SrO-terminated tetragonal SrTiO3(001), hydroxylated and reconstructed, with bridging OH (two Sr each) and lattice OH, plus 1.7 adsorbed HF per nm², cell area 1.21 nm² by r2SCAN+rVV10 → mean atoms-in-molecules (AIM) charge by Bader partitioning for added H with O coordination number 1 0.63 e, mean length of the H-O bonds formed by added H with O coordination number 1 0.998 Å
rearranged form of fluorinated α-Al2O3(1-102), with terminal F and bridging F, after adsorbing 4.9 HF per nm², cell area 1.22 nm² by r2SCAN+rVV10 (remark: a rebuilt layer, which a real surface needn't reach) → mean atoms-in-molecules (AIM) charge by Bader partitioning for added F with Al coordination number 2 -0.89 e, mean length of the F-Al bonds formed by added F with Al coordination number 2 1.841 Å
clean ZrN(100) surface after uptake of 2.4 I atoms/nm², cell area 0.84 nm² by r2SCAN+rVV10 → mean atoms-in-molecules (AIM) charge by Bader partitioning for added I with Zr coordination number 2 -0.68 e, mean length of the I-Zr bonds formed by added I with Zr coordination number 2 3.139 Å
HBr/SnO2(110) (rutile, 3.1 molecules nm⁻² adsorbed on the clean surface), cell area 1.29 nm² by r2SCAN+rVV10 (remark: sensitive to the slab's thickness) → mean atoms-in-molecules (AIM) charge by Bader partitioning for added Br with Sn coordination number 1 -0.54 e, mean length of the Br-Sn bonds formed by added Br with Sn coordination number 1 2.559 Å
hydroxylated monoclinic ZrO2 (001) slab, 7.5 bridging OH per nm², 7.5 OH per nm² replaced by Br, cell area 1.07 nm² by r2SCAN+rVV10 → mean atoms-in-molecules (AIM) charge by Bader partitioning for added Br with Zr coordination number 2 -0.64 e, mean length of the Br-Zr bonds formed by added Br with Zr coordination number 2 2.815 Å